{"formula": "(101) surface of α-cristobalite SiO2 with a single-silanol density of 4.9 nm⁻²", "case": "C atom (in C2H8NSi; bonded to 3 H and C) of the adsorbed product of the step O-SiH2(NEt2)* → O-SiH2(NHEt)* + CH2=CH2 (earlier: SiH2(NEt2)2 binds at O-H and loses NEt2 as HNEt2), adsorption density 0.61 nm⁻²", "xc": "r²SCAN ΔSCF on r²SCAN+rVV10 geometries", "remark": "its lab check passed, but had no case like this; the product may have lower forms", "carbon 1s ionisation energy referred to the adsorbate-free surface's vacuum level after calibration against a single measured line [eV]": 290.48}
{"formula": "bare Rh(111) surface", "case": "C atom (bonded to 3 H and Si; C-Si 1.89 Å) of intact adsorbed SiMe3(NHSiMe3), adsorption density 1.01 nm⁻²", "xc": "PBEsol ΔSCF on r²SCAN+rVV10 geometries", "remark": "its lab check passed, but had no case like this; at best metastable, as a reacted form is lower", "C 1s binding energy (referenced to the Fermi level, calibrated to one measured line) [eV]": 283.25}
{"formula": "Si(111), with one H on each top Si atom", "case": "C atom (in C3H9Si; bonded to 3 H and Si; one of 3 alike) of the adsorbed product of the step Si-H* + SiMe3(NMe2) → Si-SiMe3* + HNMe2, coverage 0.87 per nm²", "xc": "r²SCAN ΔSCF on r²SCAN+rVV10 geometries", "remark": "its lab check passed, but had no case like this; the product may have lower forms", "carbon 1s ionisation energy referred to the adsorbate-free surface's vacuum level after calibration against a single measured line [eV]": 288.73}
{"formula": "gaseous hexane", "case": "C atom (bonded to 2 H and 2 C; the lower in binding energy of 2 such; one of 2 alike), isolated molecule", "xc": "HSE06 ΔSCF on r²SCAN+rVV10 geometries", "C 1s binding energy (referenced to the vacuum level, calibrated to one measured line) [eV]": 290.29, "shift in C 1s core ionisation energy relative to carbon attached to 4 H in CH4 gas [eV]": -0.55}
{"formula": "Ru(0001)-p(2×2)-O (θ = 1/4, hcp sites)", "case": "C atom (bonded to H, 2 C and Co, and to Ru of the surface) of intact adsorbed CoCp2, adsorption density 0.99 nm⁻²", "xc": "PBEsol ΔSCF on r²SCAN+rVV10 geometries", "remark": "its lab check passed, but had no case like this", "C 1s binding energy (referenced to the Fermi level, calibrated to one measured line) [eV]": 285.02}
{"formula": "bare Mo(110) surface", "case": "C atom (bonded to 3 H and O; one of 4 alike) of intact adsorbed Hf(OMe)4, adsorption density 0.89 nm⁻²", "xc": "RPBE ΔSCF on r²SCAN+rVV10 geometries", "remark": "its lab check passed, but had no case like this", "C 1s binding energy (referenced to the Fermi level, calibrated to one measured line) [eV]": 286.05}
{"formula": "bare W(110) surface", "case": "C atom (bonded to 3 H and N; one of 4 alike) of intact adsorbed SiMe2(NMe2)2, adsorption density 0.88 nm⁻²", "xc": "r²SCAN ΔSCF on r²SCAN+rVV10 geometries", "remark": "its lab check passed, but had no case like this; at best metastable, as a reacted form is lower", "C 1s binding energy (referenced to the Fermi level, calibrated to one measured line) [eV]": 285.96}
{"formula": "uncovered (111) face of CoSi2 with a terminal silicon–cobalt–silicon trilayer", "case": "C atom (bonded to 3 H and N; one of 8 alike) of intact adsorbed Zr(NMe2)4, adsorption density 0.91 nm⁻²", "xc": "r²SCAN ΔSCF on r²SCAN+rVV10 geometries", "remark": "its lab check passed, but had no case like this", "C 1s binding energy (referenced to the Fermi level, calibrated to one measured line) [eV]": 285.42}
{"formula": "a-HfO2 (6.7 OH/nm²)", "case": "C atom (bonded to 2 O and C, and to O of the surface) of intact adsorbed CF3COOH, adsorption density 0.84 nm⁻²", "xc": "HSE06 ΔSCF on r²SCAN+rVV10 geometries", "remark": "its lab check passed, but had no case like this; one small patch, and a learned potential made the glass; at best metastable, as a reacted form is lower; a bond of the surface opens", "carbon 1s ionisation energy referred to the adsorbate-free surface's vacuum level after calibration against a single measured line [eV]": 294.26}
{"formula": "a-Al2O3 (7.2 OH/nm²)", "case": "C atom (bonded to 3 H and Si) of intact adsorbed SiMeCl3, adsorption density 0.90 nm⁻²", "xc": "HSE06 ΔSCF on r²SCAN+rVV10 geometries", "remark": "its lab check passed, but had no case like this; one small patch, and a learned potential made the glass; the surface is metastable, as it has a lower form; at best metastable, as a reacted form is lower; a bond of the surface opens", "carbon 1s ionisation energy referred to the adsorbate-free surface's vacuum level after calibration against a single measured line [eV]": 289.15}
{"formula": "bare (001) surface of C54-TiSi2", "case": "C atom (in C6H7; bonded to 3 H and C) of reacted Pt(MeCp)Me3 (split into C3H9Pt (on Si and Ti) and C6H7 (on Ti)), adsorption density 0.64 nm⁻²", "xc": "PBEsol ΔSCF on r²SCAN+rVV10 geometries", "remark": "its lab check passed, but had no case like this; the thin slab distorts; the surface is metastable, as it has a lower form; other products may be lower", "C 1s binding energy (referenced to the Fermi level, calibrated to one measured line) [eV]": 285.20}
{"formula": "Ir(111), with a quarter layer of O in fcc hollows (2×2)", "case": "C atom (in C9H15Pt; bonded to H, 2 C and Pt; one of 3 alike) of the adsorbed product of the step Pt(MeCp)Me3 → C9H15Pt* + H* (Pt(MeCp)Me3 dissociates at a C-H bond of the ring's methyl), coverage 0.98 per nm²", "xc": "RPBE ΔSCF on r²SCAN+rVV10 geometries", "remark": "its lab check passed, but had no case like this; the product may have lower forms", "C 1s binding energy (referenced to the Fermi level, calibrated to one measured line) [eV]": 284.56}
{"formula": "bare Cu(111)", "case": "C atom (in C5CrO5; bonded to O and Cr) of reacted Cr(CO)6 (split into C5CrO5 (on Cu) and CO (on Cu)), coverage 1.14 per nm²", "xc": "PBEsol ΔSCF on r²SCAN+rVV10 geometries", "remark": "its lab check passed, but had no case like this; other products may be lower; a charge-transfer final state, so the main line may lie higher", "C 1s binding energy (referenced to the Fermi level, calibrated to one measured line) [eV]": 286.10}
{"formula": "bare RuAl(110)", "case": "C atom (bonded to H and 2 C; one of 2 alike) of intact adsorbed NiCp2, coverage 1.00 per nm²", "xc": "r²SCAN ΔSCF on r²SCAN+rVV10 geometries", "remark": "its lab check passed, but had no case like this; partly dissociated, with a bond stretched by over 18%", "C 1s binding energy (referenced to the Fermi level, calibrated to one measured line) [eV]": 283.76}
{"formula": "clean (010) face of orthorhombic NiSi (Pnma, shortest axis b)", "case": "C atom (in C3NiO3; bonded to O and Ni, and to Ni of the surface) of reacted Ni(CO)4 (split into C3NiO3 (on Ni and Si) and CO (on Ni)), adsorption density 0.89 nm⁻²", "xc": "RPBE ΔSCF on r²SCAN+rVV10 geometries", "remark": "its lab check passed, but had no case like this; the thin slab distorts; the surface is metastable, as it has a lower form; other products may be lower", "C 1s binding energy (referenced to the Fermi level, calibrated to one measured line) [eV]": 285.93}
{"formula": "clean MgO(100) surface", "case": "C atom (bonded to 2 H, O and C) of intact adsorbed EtOH, adsorption density 0.71 nm⁻²", "xc": "PBEsol ΔSCF on r²SCAN+rVV10 geometries", "carbon 1s ionisation energy referred to the adsorbate-free surface's vacuum level after calibration against a single measured line [eV]": 291.29}
{"formula": "bare monoclinic ZrO2(-111)", "case": "C atom (in C5H7O2; bonded to H and 2 C) of reacted acetylacetone (enol) (split into C5H7O2 (on Zr) and H (on O)), coverage 0.75 per nm²", "xc": "PBEsol ΔSCF on r²SCAN+rVV10 geometries", "remark": "its lab check passed, but had no case like this; other products may be lower", "carbon 1s ionisation energy referred to the adsorbate-free surface's vacuum level after calibration against a single measured line [eV]": 289.46}
{"formula": "bare, unpassivated amorphous InGaZnO4", "case": "C atom (in CHO2; bonded to H and 2 O) of reacted HCOOH (split into CHO2 (on In and Zn) and H (on O)), adsorption density 0.86 nm⁻²", "xc": "r²SCAN ΔSCF on r²SCAN+rVV10 geometries", "remark": "its lab check passed, but had no case like this; one small patch, and a learned potential made the glass; other products may be lower; less sure, as electrons probably drifted into a level that the hole pulls down", "carbon 1s ionisation energy referred to the adsorbate-free surface's vacuum level after calibration against a single measured line [eV]": 294.69}
{"formula": "gaseous toluene", "case": "C atom (bonded to 3 C), one molecule in free space", "xc": "r²SCAN ΔSCF on r²SCAN+rVV10 geometries", "C 1s binding energy (referenced to the vacuum level, calibrated to one measured line) [eV]": 290.37, "shift in C 1s core ionisation energy relative to carbon attached to 4 H in CH4 gas [eV]": -0.48, "C 1s binding-energy shift excluding final-state relaxation, relative to C coordinated to 4 H in gaseous CH4 [eV]": 0.95, "final-state contribution to the C 1s core-level shift relative to C bonded to 4 H in gas-phase CH4 [eV]": -1.43}
{"formula": "gaseous 1,2,4-triazole", "case": "C atom (bonded to H and 2 N; C-N 1.32 to 1.34 Å), isolated molecule", "xc": "HSE06 ΔSCF on r²SCAN+rVV10 geometries", "C 1s binding energy (referenced to the vacuum level, calibrated to one measured line) [eV]": 292.87, "shift in C 1s core ionisation energy relative to carbon attached to 4 H in CH4 gas [eV]": 2.03}